DFT results

With PBEsol, we obtain for CuAu-ordered Al₀.₅Ga₀.₅N a bulk modulus of 195 GPa.

Calculations on GaSb (gallium antimonide) with rev-vdW-DF2 yield a bulk modulus of 44 GPa. As measured, GaSb (F-43m) has a bulk modulus of 56.5 GPa.

Calculations on Ge₂SnN₄ in R3m with PBE yield a bulk modulus of 186 GPa.

With MACE-MPA-0 (machine-learned potential), we obtain for YScTa2O8 in P2 a bulk modulus of 145 GPa.